{"compound": "4H-SiC", "space_group": "P63mc", "system": "Ti on Si's site next to a vacancy of C, on the hexagonal site of C and the quasi-cubic site of Si, net spin 1 μB at charge -1 and 0 μB at charge -2", "method": "HSE06 + one-dimensional multiphonon theory", "remark": "depends on where the coupling is taken; such values missed their lab check badly, and real capture can be far faster", "direct nonradiative multiphonon electron capture cross section at T = 300 K, initial charge state -1 [cm²]": 9.7e-19, "direct nonradiative multiphonon electron capture cross section at T = 150 K, initial charge state -1 [cm²]": 2.3e-19, "direct nonradiative multiphonon electron capture cross section at T = 450 K, initial charge state -1 [cm²]": 2e-18, "Cn (300 K, direct multiphonon capture, defect charge q = -1 before capture) [cm³/s]": 1.9e-11, "Eσ for electron capture near 300 K, initial charge state q = -1 [eV]": 0.05}
{"compound": "IGZO", "space_group": "P2/m, monoclinic", "system": "nearest-neighbor V_Ga–V_O pair, cation-ordered structure, O site coordinated by 2 Ga + 2 Zn, average distance 2.03 Å, total magnetic moment 1 μB for q = +2 and 2 μB for q = +1, metastable configuration for q = +1", "method": "r2SCAN + one-dimensional multiphonon theory with HSE06 coupling", "remark": "one charge is never the lowest (negative U); a lower electronic state was found; one charge would lose its carrier to a band; such values missed their lab check badly, and real capture can be far faster", "direct multiphonon hole capture cross-section at 300 K, charge state +1 [cm²]": 9.9e-22}